{"formula": "ferroelectric lithium tantalate", "case": "(11-20) face, 5.1 Å thick", "xc": "rVV10", "electron affinity (EA) [eV]": 2.64}